{"compound": "freestanding (101)-oriented HfO2 thin film 8 cation layers thick, cut from the ferroelectric orthorhombic Pca2_1 phase", "system": "polar c axis, Cl⁻ adsorption on the positive face and H⁺ adsorption on the negative face, 1 of each per 36 Å² surface cell", "method": "HSE06 on r2SCAN+rVV10 geometries", "remark": "not checked against measurements; sensitive to the arrangement of H; the k-mesh can miss a band edge", "IP of the P+ surface [eV]": 8.05, "IP (P⁻ surface) [eV]": 6.55, "electron affinity χ of the positively poled surface [eV]": 2.93, "electron affinity (EA) on the face with negative polarisation charge [eV]": 1.44, "calculated band gap (counting any surface states) [eV]": 5.12}
{"compound": "a free-standing (-101) film of 8 cation layers cut from monoclinic (P21/c) ZrO2", "system": "with 1 × (O replaced by 2 F) on each face per 35 Å² cell", "method": "one-shot HSE06 on r2SCAN+rVV10 orbitals and geometries", "remark": "this method missed its lab check; the k-mesh can miss a band edge", "ionisation energy I from bulk Ev (mean of top and bottom faces) [eV]": 9.34}